Simulation summary

a hexagonal TaBaSe₃(101̄0) slab [P6₃/mmc] (6.1 Å thick film) was studied in DFT-PBEsol, where its surface energy equals 0.3 J m⁻².
a hexagonal TaGe₂(0001) slab [P6₂22] (6.7 Å thick film) was studied in DFT-r2SCAN, where its surface energy equals 1.9 J m⁻².
Within DFT-PBEsol, a tetragonal HfTiCN(110) slab [P4/mmm] (8.8 Å thick film) is found to have a surface energy of 1.7 J m⁻².
Within PET-OMat-S (machine-learned potential), a VFeO₄-IV(001) slab (9.5 Å thick film) (remark: not the ground state) is found to have a surface energy of 0.9 J m⁻².